Ca3 La1 Mg4 [P4/mmm], neutral v_Mg center (next to 4 Ca and 4 La), 32-atom cell, from the pure elements by rev-vdW-DF2 (remark: doubtful: it includes the strain energy of another functional's geometry) -> formation enthalpy 1.2 eV
La8As3Se5 [R-3m], neutral La vacancy (next to 2 As and 4 Se), 32-atom cell, from the pure elements by LDA (remark: doubtful: it includes the strain energy of another functional's geometry) -> formation enthalpy 3.3 eV
O3 W1 [P-421m], neutral v_W center, 32-atom cell, W-rich by r2SCAN -> formation enthalpy 13.8 eV
Sc10Sn3Sb3 [P-62m], neutral Sb vacancy, 32-atom cell, from the pure elements by PBEsol -> formation enthalpy 4.1 eV